Calculated properties

SrPbO₂ (P4mm)
functional: RPA@r2SCAN
remark: doubtful: the cell and its end members may not have kept one structure
energy of mixing from PbO and SrO in the P4/nmm structure: -1.185 meV/atom